Compound; Space group; System; Method; Remark; Result
cubic Y2O3; -; H_{i} defect; DFT-r2SCAN; -; "QTAIM charge of the H atom with the defect in the +1 charge state 0.57 e; QTAIM charge of the H atom with the defect in the -1 charge state -0.68 e"
gas-phase dissociative ionization e⁻ + SiMe3(NC4H8) → SiMe2(NC4H8)⁺ + CH3 + 2 e⁻; -; ligand: pyrrolidino; ωB97M-V//ωB97X-D3(BJ); not checked against measurements; thermochemical threshold at 0 K 9.12 eV
amorphous Si4O5N2 with one added Ru atom; -; in the +1 charge state, mean over the most stable site of each cell; DFT-r2SCAN; a learned potential made the glass; "Bader partial charge of ruthenium 0.61 e; total spin magnetic moment 3 μB"
dissociation step *CCCC → *CCC + *C on the (211) facet of Rh; -; -; rev-vdW-DF2; -; "C···C distance in the TS, breaking bond 2.10 Å; TS imaginary mode frequency with a frozen slab (absolute value) 493 cm^-1; transition-state net Bader charge of the adsorbate -1.16 e; ΔE_ZPE‡ for the forward reaction -0.06 eV"
InGaZnO4; P2/m; S on O's site, Ga and Zn ordered in rows, charge 0, on the O site with 1 Ga at 1.94 Å and 3 In at 2.21 to 2.23 Å; DFT-r2SCAN; -; "Bader charge of one Ga atom 2.2 Å from the defect center 1.83 e; q_Bader(In) averaged over 3 atoms 2.5 Å from the defect center 1.86 e; q_Bader(O) averaged over 5 atoms 3.0 Å from the defect center -1.29 e; Bader charge of one O atom 3.1 Å from the defect center -1.30 e; q_Bader(O) averaged over 5 atoms 3.3 Å from the defect center -1.29 e; Bader charge of one O atom 4.2 Å from the defect center -1.31 e"
amorphous 5:1:6 indium-gallium-zinc oxide; -; "In atom (bonded to 5 O; 2.49 Å from the defect) at an O vacancy holding two H (charge +2; as one H on metal and a hydroxyl; the missing O was bonded to 3 In; nearest metals In at 2.0 Å, In at 2.3 Å, In at 2.6 Å, In at 2.9 Å and In at 3.3 Å)"; HSE06 on r2SCAN geometries; "such values missed their lab check, which had only other elements; a learned potential made the glass"; indium-115 quadrupolar coupling C_Q 220 MHz
AlMe3 adsorbed on hydroxylated monoclinic HfO2(-111), with 2.3 terminal OH, 2.3 bridging OH and 2.3 H2O per nm²; -; adsorbed without dissociation, 0.76/nm²; rev-vdW-DF2//r2SCAN+rVV10; "not checked against measurements; a bond of the surface opens"; E(adsorbate/surface) − E(surface) − ½E(Al2Me6) -0.87 eV
breakdown of CH3CH already adsorbed on ruthenium (10-11) into CH3* and CH*; -; -; harmonic transition-state theory on r2SCAN+rVV10//rev-vdW-DF2; the same calculation in rev-vdW-DF2 missed its lab check on barriers; "log10(k1/s⁻¹), forward step, T = 200 °C 2.6; log10(k1/s⁻¹), forward step, T = 300 °C 4.4; log10(k1/s⁻¹), forward step, T = 400 °C 5.7; lg(k_rev/s⁻¹) at 300 °C, site-normalised, unit coverages -5.6"
clean W(110) surface; -; "MoCl5 adsorbed on a full inhibitor layer of methanesulfonic acid (bound by MeSO3H → CH3SO3* + ½ H2; 6.1 per nm²), less one molecule per cell,, cell footprint 1.48 nm², gas pressure set to 10 Pa"; transition-state theory on rev-vdW-DF2//r2SCAN+rVV10; "not checked against measurements; with estimated vibrations"; base-10 logarithm of the equilibrium fractional coverage of the intact adsorbate at 400 °C, without reactions -1.2
dissociation of adsorbed MoO2Br2 into adsorbed MoOBr2 and O on Zn-precovered Mo(110) (14.3 Zn atoms per nm²); -; in-plane cell area 1.12 nm²; harmonic transition-state theory on optB88-vdW//rev-vdW-DF2; "the same calculation in rev-vdW-DF2 missed its lab check on clean surfaces' barriers; DFT didn't follow the whole path; may be too fast, as any rise to the separated fragments isn't counted"; "log10(k1/s⁻¹), forward step, T = 200 °C 0.2; log10(k1/s⁻¹), forward step, T = 300 °C 2.4; log10(k1/s⁻¹), forward step, T = 400 °C 3.9; log10 of the reaction probability per incident gas molecule at 300 °C -2.5"
gaseous GeF2Cl2; -; name: dichlorodifluorogermane; B2GP-PLYP-D3(BJ)//ωB97X-D3(BJ); not checked against measurements; "adiabatic ionisation potential (AIP) 12.07 eV; vertical electron affinity EA_v 0.30 eV; adiabatic electron affinity (AEA) 1.81 eV; vertical detachment energy of the anion 3.63 eV"
hydroxylated monoclinic ZrO2(-111) with 4.5 bridging OH nm⁻²; -; "reaction O-H* + Ru(tmm)(CO)3 → O-Ru(CO)3(tmm·H)* (Ru(tmm)(CO)3 = tricarbonyl(trimethylenemethane)ruthenium) at a full inhibitor layer of acetylacetone (enol) (bound by Hacac + OH* → C5H7O2* + H2O; 3.0 per nm²), less one molecule per cell,, A = 1.33 nm² per cell"; r2SCAN+rVV10; the reference layer relaxed to a lower form; "atoms-in-molecules (AIM) charge of the reacting O atom at the transition state -1.21 e; atoms-in-molecules (AIM) charge of the reacting H atom at the transition state 0.33 e; atoms-in-molecules (AIM) charge of the reacting Ru atom at the transition state 0.98 e; atoms-in-molecules (AIM) charge of the reacting C atom at the transition state -0.20 e"
a shorted capacitor of wurtzite ZnO (0001) between N-ended NbN(111) electrodes; -; 8 cation planes thick, rock-salt NbN strained to fit the film, abrupt single-domain model, planes counted from the interface that the polarization points away from; r2SCAN+rVV10; "not checked against measurements; an electrode reconstructed"; "out-of-plane polar cation–anion displacement in cation layer 1 0.65 Å; out-of-plane polar cation–anion displacement in cation layer 2 0.64 Å; out-of-plane polar cation–anion displacement in cation layer 3 0.64 Å; out-of-plane polar cation–anion displacement in cation layer 4 0.63 Å; out-of-plane polar cation–anion displacement in cation layer 5 0.63 Å; out-of-plane polar cation–anion displacement in cation layer 6 0.63 Å"
one chromium atom on a free-standing graphene sheet with a double-vacancy defect; -; -; rev-vdW-DF2 on r2SCAN+rVV10 geometries; "not checked against measurements; leaving the opening costs more"; penetration barrier through the sheet from the landing site 0.49 eV
bare Cu(111) surface; -; ordered monolayer of the phosphonic acid C11H23O3P (R-PO(OH)2 → RPO3H* + ½ H2, R = undec-10-enyl); r2SCAN+rVV10 on rev-vdW-DF2 geometries; this kind of calculation missed its lab check; molecular areal density of lowest energy per molecule (candidates 3.64, 4.55 and 5.21) 3.64 molecules/nm²
amorphous 5:1:3 indium-gallium-zinc oxide; -; "O atom (of a hydroxyl; neighbours In at 2.18 Å (which has 6 O), In at 2.19 Å (6 O), In at 2.27 Å (5 O); H at 0.984 Å; 0.98 Å from the defect) at interstitial H (charge +1; as a hydroxyl; nearest metals In at 2.3 Å, In at 2.5 Å, In at 2.6 Å, Ga at 2.6 Å and In at 3.2 Å), broadened by 1 eV, energy scale aligned to the experimental peak of ZnO"; r2SCAN with a full core hole; "such values missed their lab check; a learned potential made the glass"; "O K-edge onset energy (σ = 0.25 Mb) 533.79 eV; E_centroid (O K-edge XAS, 528–548 eV) 539.26 eV; position of the 1st of 2 absorption peaks at the O K edge 536.1 eV; photon energy of O K-edge absorption peak 2 of 2 539.9 eV"